Simulation summary

compound & space group & case & functional & result \\
\hline
Hf$_2$Ir$_2$CoNiAl$_2$ & P$\bar{4}$m2 & Al-site Ga, with 25% gallium & DFT-r2SCAN & density of states within about 0.4 eV of the Fermi energy 0.419 states/eV per atom; electron spin polarization in an energy window around E$_F$ 30.69 %; net spin magnetic moment per cell 2.303 Bohr magnetons; maximum atom-resolved spin moment 1.433 Bohr magnetons \\
AgAuCu$_2$In$_8$ & I4/mmm & - & mBEEF & density of states within about 0.4 eV of the Fermi energy 0.341 states/eV per atom \\
Sn2SSeTe2 & C2/m & - & DFT-r2SCAN & density of states within about 0.4 eV of the Fermi energy 0.225 states/eV per atom \\
BaSi$_2$ & P6/mmm & - & optB88-vdW & density of states within about 0.4 eV of the Fermi energy 0.540 states/eV per atom \\
Ti$_{12}$InSn$_3$ & Pmmm & neutral Ti vacancy (site 1 of 5), simulation box of 32 atoms & DFT (LDA) & density of states within about 0.4 eV of the Fermi energy 1.488 states/eV per atom \\
NbRh & Pmma & In substituting for Nb (site 1 of 2), 1 in 12 & DFT-r2SCAN & density of states within about 0.4 eV of the Fermi energy 0.824 states/eV per atom \\
Mg$_5$TiIr$_6$ & Immm & - & DFT-PBEsol & density of states within about 0.4 eV of the Fermi energy 0.552 states/eV per atom; G$_{VRH}$ 84.16 GPa; Young's modulus (Voigt–Reuss–Hill average) 216.6 GPa; Hill-averaged Poisson ratio 0.287; longitudinal wave speed c$_L$ in a polycrystal 4.731 km/s; S-wave velocity of the polycrystalline material 2.588 km/s \\
Hf$_3$TiBi$_2$P$_2$ & P3m1 & Bi-site Ge (next to 6 Hf), substitution level 1/8 & DFT-r2SCAN & density of states within about 0.4 eV of the Fermi energy 0.398 states/eV per atom \\